Simulation summary

Al2O3 (amorphous, 7.2 surface F per nm²), methoxo(methyl)bis(methylcyclopentadienyl)hafnium adsorbed, at a gas pressure of 10 Pa, in a 2.22 nm² simulation cell; transition-state theory on HSE06-D3(BJ)//r2SCAN+rVV10 (remark: not checked against measurements; one patch of a glass that a learned potential made; the slab has a lower form); log10 θeq of the intact molecule at 250 °C, neglecting reactions 0.0